Calculations on CMnY₂Zn (space group P4/mmm, No. 123) with r2SCAN yield a density of states within about 0.4 eV of the Fermi level of 0.634 states/eV per atom, a spin polarisation near the Fermi level of 4.11 % and a largest spin moment on one atom of 3.222 μB.